DFT results

- Pt₃Si(101̄)/tetragonal BaTiO₃(110) interface: r²SCAN+rVV10 (remark: this method failed a lab check: work of separation) work per unit area to separate the interface into two free surfaces 1.35 J/m2